* IrTe<sub>6</sub>Br<sub>3</sub> (R-3c), +0.75% [0001] uniaxial strain: rev-vdW-DF2 volume 31.2 Å³/atom
* Co<sub>7</sub>Ti<sub>5</sub> (P-3m1): DFT (PBEsol) energy of formation -0.35 eV/atom
* Pt<sub>6</sub>MnLi<sub>5</sub> (Immm), using the Mg<sub>5</sub>MnPt<sub>6</sub> cell parameters: r2SCAN meta-GGA mean distance to the nearest neighbour 2.703 Å, mean distance from the Li site to its 12 nearest neighbours 2.812 Å
* SnGe3Se3Te (Pm), -1.2% biaxial strain in the (001) plane: r2SCAN+rVV10 volume 25.5 Å³/atom
* Ni<sub>7</sub>CuAg<sub>2</sub>Ca<sub>2</sub> (Pm): MS-PBEl density of states within about 0.4 eV of the Fermi level 0.982 states/eV per atom
* MgPb<sub>5</sub>Se<sub>3</sub>Te<sub>3</sub> (P3m1): r2SCAN meta-GGA energy of formation -0.67 eV/atom
* AlIn<sub>4</sub>N<sub>4</sub>As (R3m), -1.2% [0001] uniaxial strain: SG4 volume 16.3 Å³/atom
* Sn4SiS4Se6 (P3m1): PET-OMat-S+D3(BJ) (machine-learned potential) lowest optical phonon at the zone centre (negative if imaginary) 14.23 cm⁻¹